monoclinic HfO$_{2}$, pair made of a H interstitial defect and F at the O position, on the O site with 3 Hf neighbours at a mean 2.08 Å, net spin 0 μB at charge 0 and 1 μB at charge -1 by r²SCAN (remark: one charge is never the lowest (negative U); one charge would lose its carrier to a band; from an extrapolated curve; such values missed their lab check) -> structural relaxation energy of the q = -1 state from the atomic positions of the q = 0 state 0.67 eV, Huang–Rhys S of the final charge state -1 after a vertical transition at the geometry of charge state 0 20